At the r2SCAN level, InSiAsO6 (space group P-31c) (temperature: 300) shows a r2SCAN BTE lattice thermal conductivity along c at room temperature of 16.97 W/mK.
At the r2SCAN+rVV10 level, the barium bismuth telluride Ba<sub>4</sub>Bi<sub>2</sub>Te (space group I-42d, No. 122) (temperature: 300) shows a r2SCAN BTE lattice thermal conductivity along c at room temperature of 1.04 W/mK.
At the r2SCAN level, ordered Ga<sub>0.2</sub>Al<sub>0.8</sub>As (space group I-4, No. 82) (temperature: 300) shows a r2SCAN BTE lattice thermal conductivity along c at room temperature of 44.61 W/mK.
According to r2SCAN, Cs2RbSrSiS4I (space group P21/c) (temperature: 300) has a r2SCAN BTE lattice thermal conductivity along c at room temperature of 0.30 W/mK.
According to r2SCAN, Rb8Ta6O19 (space group I4/m) (temperature: 300) has a r2SCAN BTE lattice thermal conductivity along c at room temperature of 0.62 W/mK.
According to r2SCAN+rVV10, BaCd2Sb2 (space group Pnma) (temperature: 300) has a r2SCAN BTE lattice thermal conductivity along c at room temperature of 0.61 W/mK.
At the r2SCAN level, the lithium magnesium aluminum oxide LiMgAlO<sub>3</sub> (space group Imm2, No. 44) (temperature: 300) shows a r2SCAN BTE lattice thermal conductivity along c at room temperature of 16.63 W/mK.
According to r2SCAN, the scandium niobium oxide ScNb<sub>3</sub>O<sub>6</sub> (space group P6<sub>3</sub>22, No. 182) (temperature: 300) has a r2SCAN BTE lattice thermal conductivity along c at room temperature of 11.65 W/mK.
At the r2SCAN level, Ba<sub>4</sub>GeAs<sub>4</sub> (space group P-43n, No. 218) (temperature: 300) shows a r2SCAN BTE lattice thermal conductivity along c at room temperature of 1.26 W/mK.
At the r2SCAN level, zinc-blende GaN (space group F-43m) (temperature: 300) shows a r2SCAN BTE lattice thermal conductivity along c at room temperature of 224.11 W/mK and a r2SCAN isotope effect P = (κ<sub>pure</sub> − κ<sub>nat</sub>)/κ<sub>nat</sub> on the lattice thermal conductivity at room temperature of 44.0 %. Experiment gives GaN (P63mc) a thermal conductivity of 2 W/(cm K), or 200 W/(m K) (single crystal, 1e+18 carriers per cm³, along c, 298 K, n-type, laser flash).
According to r2SCAN, Be<sub>2</sub>GeO<sub>4</sub> (space group I-42m, No. 121) (temperature: 300) has a r2SCAN BTE lattice thermal conductivity along c at room temperature of 78.33 W/mK and a r2SCAN isotope effect P = (κ<sub>pure</sub> − κ<sub>nat</sub>)/κ<sub>nat</sub> on the lattice thermal conductivity at room temperature of 9.3 %.
According to r2SCAN, the lanthanum copper oxide LaCuO<sub>2</sub> (space group P6<sub>3</sub>/mmc, No. 194) (temperature: 300) has a r2SCAN BTE lattice thermal conductivity along c at room temperature of 15.44 W/mK.